| Compound | System | Theory | Workfunction [eV] |
|---|---|---|---|
| Ag2SnSe3 | (010)-oriented film, about 13 Å thick ({110} on the underlying cubic axes) | r²SCAN | 5.1 |